{"formula": "antiferrodistortive strontium titanate", "case": "Hg_Ti, q = -2", "xc": "r²SCAN", "remark": "such values missed their lab check, which had only other elements", "initial-state Ti 2p core-level shift ΔEB with respect to the perfect crystal for the atom at 4.0 Å from the defect centre [eV]": -0.34}